Simulation summary

PBEsol ΔSCF on r²SCAN+rVV10 geometries gives a surface Cu atom (bonded to 9 Cu, and to Si of the adsorbate; 0.1 Å above the adsorbate-free surface's top heavy atom) beside the adsorbed product of the step SiH2* → SiH* + H* (earlier: SiH4 dissociates at its bond to H, then the fragment gives H to the face) on bare Cu(111) (coverage 1.14 per nm²) (remark: its lab check passed, but had no case like this; the product may have lower forms) a Cu 2p3/2 BE (vs. E_F, one-point calibration to experiment) of 932.71 eV and a Cu 2p3/2 core-level shift with respect to the substrate line of -0.10 eV.